First-principles data

| Formula | Symmetry | Theory | Remark | ΔH_f [eV/atom] |
|---|---|---|---|---|
| ScCuTi2O6 | I-42m, tetragonal | optB88-vdW | - | -2.92 |
| Hf3ZrS8 | P-42m, tetragonal | RPBE | doubtful: it includes the strain energy of another functional's geometry | -1.21 |